Calculated properties

PET-OMAD-S (machine-learned potential) gives TaMoRu2Ni2Si6 [Cm] (+2% uniaxial strain along [001]) an atomic volume of 14.7 Å³/atom.
PBEsol+DMFT predicts that Ni5PdTe6Se2 [#160] (under an applied pressure of 0.5 GPa) has a largest long-lived d-shell local moment in the paramagnetic state of 0.125 μB, a largest unscreened (instantaneous) d-shell local moment of 1.038 μB and an effective mass enhancement of 1.236.
PBEsol+SOC gives Al5Co2Mn [#139] a mean density of states in a window of roughly ±0.2 eV centred on E_F of 0.424 states/eV per atom, a largest single-site spin moment (m_max) of 2.117 μB and a largest magnitude of the atomic orbital moment μ_L of 0.011 μB.
PBEsol+SOC predicts that Ta2CrGe3C6 [P3m1] (on the lattice of Ta2TiGe3C6) has a total magnetic moment per atom of 0.17 μB/atom.
DFT (r2SCAN) predicts that Zn5PbSe4Te2 [#156] has a calculated VBM–CBM gap of 0.20 eV.
DFT-PBEsol predicts that Co2TiCu2 [R-3m] has an E_f of 0.08 eV per atom.
DFT-PBEsol gives AuMo [#221] a mean density of states in a window of roughly ±0.2 eV centred on E_F of 1.563 states/eV per atom and a mean magnitude of the group velocity on the Fermi surface of 3.457 10⁵ m/s.
hybrid DFT (HSE06) predicts that NaCN [#160] has an electron band mass of 1.04 m_0.